compound & space group & functional & atomic volume [Å³/atom] \\
\hline
AlBAs2 & P-6m2 & PBE+D3 & 22.5 \\